Crystal  Case  Method  Remark  Minimum eigenvalue of the elastic dipole tensor P(q = +1), electron chemical potential at the VBM (positive for a defect that expands the host) [eV]  Median eigenvalue of P_ij for q = +1 and E_F = E_v (positive = lattice expansion) [eV]  Largest principal value of the elastic dipole tensor in charge state +1 with the Fermi level at the VBM (positive for lattice expansion) [eV]
sinoite (disilicon dinitride oxide)  In_i defect, in the lowest form on its migration path  DFT (r2SCAN)  not checked against measurements  7.5  9.4  14.3